Simulation summary

LaAsS (Pnma); r2SCAN; minimum As–As interatomic distance: 2.56 angstrom; La–S nearest-neighbor distance: 2.93 angstrom
AlAg2BS4 (102) surface (I-4), outermost layer 2 S, subsurface Ag2AlBS, from the bulk band edges; HSE06; conduction band minimum below the vacuum level: 3.39 eV
spinel ZnGa2O4 (Fd-3m), (111) surface, ending in half a plane of Ga over Zn; r2SCAN; surface energy per unit area: 2.11 J/m2
AlCuTeSe (Cc), F on the Te site (FTe); HSE06; charge-state transition level (+/−) referenced to the VBM: 1.38 eV; charge-state transition level (+/−) under the CBM: 0.78 eV
PtBiCa2O6 (P21/c); r2SCAN; net μ_spin (SOC): 0.93 μB per formula unit
AgRbSe4 (P212121), Br on the Se site (BrSe), site 4a at 0.19 0.86 0.1, in the growth that favours it most; r2SCAN+rVV10 with HSE06 band edges; ΔEf(q = +1) with the Fermi energy at the VBM: 0.59 eV; ΔEf(q = 0) with the Fermi energy at the VBM: 1.27 eV; ΔEf(q = -1) with the Fermi energy at the VBM: 2.25 eV
LaMg2NbN4 (Pmn21), Li on Mg's site; r2SCAN with HSE06 band edges (remark: further charges may be stable); number of unpaired electrons (q = +1): 0.00; number of unpaired electrons (q = 0): 1; number of unpaired electrons (q = -1): 0.00
TaI2Cl3 (P-1), interstitial H (H_i), in the growth that favours it most; r2SCAN+rVV10 with HSE06 band edges; defect formation energy with EF halfway between the VBM and CBM: 1.28 eV